Simulation summary

PBEsol+D3(BJ) predicts that NaSrHgBi (F-43m) has a mean electron mass of 0.15 m_e.